First-principles data

We ran r2SCAN+rVV10 on AlSe$_2$Te$_3$Y$_6$ in C2/m and found that its ω$_p$ is 3.19 eV, its root-mean-square Fermi velocity is 4.76 ×10⁵ m/s, its bulk resistivity × electron mean free path is 24.8 ×10⁻¹⁶ Ω m², its lowest plasma frequency ω$_p$ is 2.27 eV, its ħω_p (max) is 3.63 eV and its best-axis ρλ is 19.3 ×10⁻¹⁶ Ω m².